First-principles data

CdHgSeTe (space group P3m1) | DFT-r2SCAN | E_form: -0.4 eV atom⁻¹
ScGaO3 (space group R-3c) | MS0 | calculated bandgap energy: 4.3 eV